Calculated properties

| Formula | Space group | Case | Functional | Result |
|---|---|---|---|---|
| SiBr$_{3}$ (hexabromodisilane) | #148 | - | HSE06+D3 | lattice constant a 6.793 Å; lattice constant c 22.04 Å; density 3.030 g/cm³; mean distance to the nearest neighbour 2.198 Å; shortest distance from Br to its first shell of neighbours 2.198 Å; longest distance from Br to its first shell of neighbours 2.198 Å |
| MnPtBr$_{6}$ | #148 | - | r2SCAN | lattice constant a 6.464 Å; lattice constant c 17.55 Å; density 5.723 g/cm³; mean distance to the nearest neighbour 2.526 Å |
| Nb$_{2}$CSe$_{2}$ | #12 | - | r2SCAN+D3(BJ) | lattice constant a 5.753 Å; lattice constant b 3.320 Å; lattice constant c 9.267 Å; density 6.825 g/cm³; mean distance to the nearest neighbour 2.391 Å; mean distance from Nb to its 3 nearest neighbours 2.241 Å |
| MgZn$_{2}$O$_{3}$ | #119 | at 2 GPa | r2SCAN | lattice constant a 3.223 Å; lattice constant c 13.49 Å; density 4.814 g/cm³; mean distance to the nearest neighbour 1.961 Å; shortest distance from Zn to its first shell of neighbours 1.970 Å; longest distance from Zn to its first shell of neighbours 1.973 Å |
| TaNbP2 | Pmm2 | -0.75% biaxial strain in the (010) plane | r2SCAN | lattice constant a 3.306 Å; lattice constant b 3.351 Å; lattice constant c 11.34 Å; density 8.874 g/cm³; mean distance to the nearest neighbour 2.523 Å; shortest distance from Ta to its first shell of neighbours 2.514 Å |
| La3YS6 | P3m1 | -1.5% biaxial strain in the (11-20) plane | r2SCAN | lattice constant a 4.555 Å; lattice constant c 14.10 Å; density 4.504 g/cm³; mean distance to the nearest neighbour 2.816 Å; shortest distance from S to its first shell of neighbours 2.704 Å; longest distance from S to its first shell of neighbours 3.700 Å |
| ordered Ga$_{0.5}$Al$_{0.5}$P | #12 | at 2 GPa | r2SCAN | lattice constant a 13.00 Å; lattice constant b 3.821 Å; lattice constant c 6.616 Å; density 3.254 g/cm³; mean distance to the nearest neighbour 2.284 Å; shortest distance from Ga to its first shell of neighbours 2.369 Å |
| BaAg2TiF8 | P2/m | - | r2SCAN | lattice constant a 4.524 Å; lattice constant b 7.613 Å; lattice constant c 5.510 Å; density 4.866 g/cm³; mean distance to the nearest neighbour 2.103 Å; β of the conventional cell 96.06 ° |
| SrAl$_{2}$O$_{4}$ (strontium aluminate) | #5 | (010)-plane biaxial strain: +0.75% | r2SCAN | lattice constant a 9.042 Å; lattice constant b 5.035 Å; lattice constant c 8.565 Å; density 3.509 g/cm³; mean distance to the nearest neighbour 1.860 Å; shortest distance from Sr to its first shell of neighbours 2.512 Å |
| ordered InP$_{0.2}$As$_{0.4}$Sb$_{0.4}$ | #44 | - | r2SCAN | lattice constant a 4.417 Å; lattice constant b 22.06 Å; lattice constant c 6.245 Å; density 5.449 g/cm³; mean distance to the nearest neighbour 2.651 Å; shortest distance from In to its first shell of neighbours 2.573 Å |
| ordered Cs$_{0.25}$Rb$_{0.25}$Li$_{0.5}$I | #44 | (100)-plane biaxial strain: +1% | r2SCAN | lattice constant a 4.679 Å; lattice constant b 8.365 Å; lattice constant c 17.25 Å; density 3.639 g/cm³; mean distance to the nearest neighbour 3.030 Å; shortest distance from Cs to its first shell of neighbours 3.820 Å |
| In$_{2}$Al$_{4}$P$_{3}$As$_{3}$ | #156 | (0001)-plane biaxial strain: +1% | HSE06 | lattice constant a 4.082 Å; lattice constant c 19.75 Å; density 3.818 g/cm³; mean distance to the nearest neighbour 2.441 Å; shortest distance from Al to its first shell of neighbours 2.359 Å; longest distance from Al to its first shell of neighbours 2.486 Å |